First-principles data

We ran LDA on the L12 In₃Sc(111) surface (12.9 Å film) and found that its workfunction is 4.3 eV.